Calculated properties

formula  space group  method  result
EuGe2VO7  C2  r²SCAN+U  magnitude of the V quadrupole coupling constant 6.03 MHz; highest V NQR frequency 1.23 MHz
Sc3CoIn3Ge2  P-62m  DFT-r2SCAN  magnitude of the Co quadrupole coupling constant 30.5 MHz; highest Co NQR frequency 6.53 MHz; indium electric field gradient (Vzz) -13.0 ×10²¹ V/m²; (Vxx − Vyy)/Vzz at the In site 0.22; magnitude of the In quadrupole coupling constant 242 MHz; highest In NQR frequency 40.2 MHz
C12H9Cl2CuN3S  Cc  r²SCAN+rVV10  magnitude of the S quadrupole coupling constant 47.6 MHz; highest S NQR frequency 26.5 MHz
CaLa2Rh4Ga3  P-4m2  DFT-r2SCAN  magnitude of the La quadrupole coupling constant 28.3 MHz; highest La NQR frequency 6.06 MHz
CaScRh2  P4/mmm  DFT-r2SCAN  magnitude of the Sc quadrupole coupling constant 4.66 MHz; highest Sc NQR frequency 0.998 MHz; rhodium electric field gradient (Vzz) 0.85 ×10²¹ V/m²; (Vxx − Vyy)/Vzz at the Rh site 0.00
In4IBrCl2  P2/m  r²SCAN+rVV10  magnitude of the Br quadrupole coupling constant 60.3 MHz; highest Br NQR frequency 32.5 MHz
CuAg8Ga2  C2/m  DFT-r2SCAN  magnitude of the Ga quadrupole coupling constant 9.33 MHz; highest Ga NQR frequency 4.67 MHz
C21H15ClO  Cc  r²SCAN+rVV10  magnitude of the Cl quadrupole coupling constant 67.9 MHz; highest Cl NQR frequency 34.0 MHz